Computed values

HSE06 hybrid DFT gives the F-43m SiC(110)/F-43m BP(110) heterojunction a valence band offset ΔEv (positive if lower in BP) of -1.62 eV. r2SCAN with HSE06 band edges predicts that a Pb contact to H-terminated diamond(100) (remark: this method failed its lab check) has an n-type barrier height of 4.88 eV and a p-type barrier height of 0.42 eV. r2SCAN+rVV10 predicts that Pm-3m TmAu(110) on Pca21 HfO2(110) has a closest atomic contact across the interface of 2.12 Å and a potential step due to the interface dipole of 0.79 eV. r2SCAN+rVV10 predicts that P63/mmc Nb2GaC(0001) on R-3m KSmS2(0001) has a closest atomic contact across the interface of 3.60 Å and a potential step due to the interface dipole of 2.48 eV. HSE06 + SOC gives Al0.5Ga0.5As/AlP on GaAs0.625P0.375(001) a conduction band offset ΔEc (positive if lower in Al0.5Ga0.5As) of -0.581 eV, a valence band offset ΔEv (positive if lower in AlP) of 0.802 eV, a computed energy gap of Al0.5Ga0.5As of 1.820 eV and a computed energy gap of AlP of 2.041 eV. r2SCAN+rVV10 gives the P63/m Ti3Se4(10-10)/Pm-3m CuAu3(110) interface a separation work of 1.62 J/m^2, a closest atomic contact across the interface of 2.57 Å and a work function of Ti3Se4 minus that of CuAu3 of -1.44 eV. r2SCAN+rVV10 gives the Au(111)/PbF2(111) (fluorite type) interface an interface distance d_int of 2.64 Å. r2SCAN+rVV10 predicts that the Pnnm RuP2(010)/P-3m1 SnSe2(0001) interface has a separation work of 0.59 J/m^2, a closest atomic contact across the interface of 2.25 Å and a potential step due to the interface dipole of -0.11 eV. r2SCAN+rVV10 gives the TiN(001)/CdF2(111) (fluorite type) interface (remark: this method failed a lab check: a work of adhesion's change between two substrates) an ideal work of separation (W_sep) of 1.25 J/m^2, an interfacial work of adhesion (bounded above by 2γ of the metal) of 1.25 J/m^2 and a contact angle of 107 deg. r2SCAN+rVV10 with HSE06 band edges gives ML PtSe2 supported on IrO2(110) (remark: this method failed a lab check: a barrier's change between two contacts, against spectra) an n-type barrier height of 0.846 eV and a p-type barrier height of 0.896 eV. r2SCAN meta-GGA predicts that AlCd deposited on a-Al2O3 (remark: a learned potential made the glass) has an electrode work function (WF) after interface cleavage of 4.058 eV and an unrelaxed W_sep of 1.132 J/m^2. r2SCAN+rVV10 with HSE06 band edges predicts that the F-43m ZnTe(110)/P-4m2 InGaSb2(100) [zincblende (110)] heterojunction, coincidence cell 3 (remark: this method missed its lab check) has a valence band offset ΔEv (positive if lower in InGaSb2) of -0.78 eV and a conduction band offset ΔEc (positive if lower in InGaSb2) of 1.14 eV. r2SCAN meta-GGA predicts that a ScRh3 contact to InGaAs2(001) has an interfacial energy γ of -0.28 J/m^2. r2SCAN+rVV10 gives the Pt(001)/TiN(001) (rock salt type) interface (remark: this method failed its lab check) an ideal work of separation (W_sep) of 3.11 J/m^2, an interfacial work of adhesion (bounded above by 2γ of the metal) of 3.11 J/m^2 and a contact angle of 76 deg. r2SCAN+rVV10 predicts that Pm-3n V3Sb(110) on I4/mmm TiGa3(101) has a separation work of 4.66 J/m^2, a closest atomic contact across the interface of 2.45 Å and a work function of V3Sb minus that of TiGa3 of -0.71 eV. r2SCAN meta-GGA gives a MoNi3 contact to AlN(10-10) an interfacial energy γ of 2.49 J/m^2.